We ran r²SCAN+U on Co2In2O7 (I41/amd) and found that its bulk over shear modulus is 2.21, its longitudinal sound speed is 7.21 km/s, its transverse sound speed is 3.83 km/s, its mean sound speed is 4.28 km/s, its Debye temperature is 589 K and its minimum lattice thermal conductivity is 1.8 W/(m K). We ran r²SCAN + spin-orbit coupling on TlHg$_{6}$Se$_{4}$Br$_{5}$ (I4/m) and found that its valence spin splitting is 0.00 meV, its valence spin splitting coefficient α is 0.00 eV Å, its conduction spin splitting is 0.00 meV and its conduction spin splitting coefficient α is 0.00 eV Å. When MgNiSn$_{3}$ (Cmmm) is calculated with DFT (r2SCAN), the plasma frequency is 4.63 eV, the rms Fermi velocity is 7.64 ×10⁵ m/s, the resistivity times mean free path is 18.6 ×10⁻¹⁶ Ω m², the lowest plasma frequency is 3.16 eV, the highest plasma frequency is 5.50 eV and the resistivity times mean free path along best axis is 13.9 ×10⁻¹⁶ Ω m². We ran r²SCAN+rVV10 on Ba$_{2}$SnP$_{2}$ (P2$_{1}$/c) and found that its band centre from the valence band top (filled shells, P 3p) is -1.69 eV. We ran DFT (r2SCAN) on Li3Ce2YSe6 (C2/m) and found that its nearest neighbours (Li–Se) is 2.80 Å, its nearest neighbours (Y–Se) is 2.87 Å and its nearest neighbours (Ce–Se) is 2.97 Å. When ScSeBr (Pmmn) is calculated with r²SCAN+rVV10 shifted to the HSE06 gap, the computed onset above band gap is 0.45 eV, the onset of direct absorption at 10 per μm is 3.19 eV, the direct absorption at 589 nm is 0.00 per μm and the efficiency of an ideal solar cell 0.5 μm thick by direct absorption is 5.8 %. When KTl$_{2}$AlF$_{6}$ (Fm-3m) is calculated with DFT (r2SCAN), the electrons per atom (filled shells, K 3p) is 6.0, the band centre from the valence band top (filled shells, K 3p) is -10.02 eV, the electrons per atom (filled shells, Tl 6s) is 1.8, the band centre from the valence band top (filled shells, Tl 6s) is -1.78 eV, the electrons per atom (filled shells, Tl 6p) is 0.4 and the band centre from the valence band top (filled shells, Tl 6p) is -2.43 eV. When SrFeF6 (P-1) is calculated with r²SCAN+U, the mean Bader basin volume (Sr) is 16.5 Å³, the mean Bader basin volume (Fe) is 6.3 Å³ and the mean Bader basin volume (F) is 13.0 Å³. When MgFeRh2 (P4/mmm) is calculated with DFT (r2SCAN), the electrons per atom (filled shells, Fe 3d) is 6.4, the band centre from the Fermi level (filled shells, Fe 3d) is -3.56 eV, the electrons per atom (filled shells, Rh 4d) is 8.6 and the band centre from the Fermi level (filled shells, Rh 4d) is -2.22 eV. We ran DFT (r2SCAN) on ZnTiO3 (P-1) and found that its electron density of states mass is 5.5 m_e, its effective density of conduction states at 300 K is 3.3e+20 per cm³, its distance to the next conduction band is 0.48 eV, its hole mass is 3.9 m_e, its hole density of states mass is 8.5 m_e and its effective density of valence states at 300 K is 6.2e+20 per cm³. When Co$_{3}$Be$_{2}$Ge (P-3m1) is calculated with DFT (r2SCAN), the plasma frequency is 5.10 eV, the rms Fermi velocity is 6.09 ×10⁵ m/s, the resistivity times mean free path is 12.0 ×10⁻¹⁶ Ω m², the lowest plasma frequency is 4.99 eV, the highest plasma frequency is 5.16 eV and the resistivity times mean free path along best axis is 11.9 ×10⁻¹⁶ Ω m². We ran hybrid DFT (HSE06) on KCdNiCl$_{6}$ (C2) and found that its computed band gap is 1.5 eV. When CeRhSi$_{2}$ (Cmcm) is calculated with DFT (r2SCAN), the electrons per atom (filled shells, Ce 5d) is 2.3, the band centre from the Fermi level (filled shells, Ce 5d) is -2.58 eV, the electrons per atom (filled shells, Ce 4f) is 1.1, the band centre from the Fermi level (filled shells, Ce 4f) is -0.43 eV, the electrons per atom (filled shells, Rh 4d) is 8.4 and the band centre from the Fermi level (filled shells, Rh 4d) is -3.18 eV. When La$_{2}$ScIn (P4/mmm) is calculated with DFT (r2SCAN), the unscreened plasma energy of free electrons is 3.09 eV, the least unscreened plasma energy over polarisations is 2.75 eV, the lowest plasmon is 11.39 eV, the plasmonic quality −ε1/ε2 at 633 nm is 0.44, the sunlight absorbed by an opaque piece is 37 % and the daylight through a 10 nm film is 26 %. We ran DFT (r2SCAN) on Mg7Mn (P-6m2) and found that its elastic constant (C11) is 77.8 GPa, its elastic constant (C12) is 30.5 GPa, its elastic constant (C13) is 19.1 GPa, its elastic constant (C33) is 87.2 GPa and its elastic constant (C44) is 29.6 GPa. When La$_{2}$NiGa$_{7}$ (P-4m2) is calculated with DFT (r2SCAN), the mean Bader basin volume (La) is 22.7 Å³, the mean Bader basin volume (Ni) is 16.8 Å³ and the mean Bader basin volume (Ga) is 18.8 Å³.